crystal & case & functional & remark & O K-edge NEXAFS onset shift referenced to the same atom without the defect [eV] & centre-of-gravity shift of the O K-edge absorption spectrum with respect to the same atom in the defect-free cell [eV] \\
\hline
non-crystalline InGaZnO4 & O atom (neighbours Ga at 1.93 Å (which has 4 O), Zn at 1.96 Å (3 O), In at 2.13 Å (5 O), In at 2.48 Å (5 O); 2.03 Å from the defect) at an O vacancy (charge +2; the missing O was bonded to 2 In and 1 Zn; nearest metals In at 1.9 Å, In at 2.3 Å, Zn at 2.4 Å, Ga at 3.4 Å and Ga at 3.5 Å) & r²SCAN with half a core hole & such values missed their lab check; a learned potential made the glass; includes a lasting rearrangement of the glass & 0.14 & -0.28 \\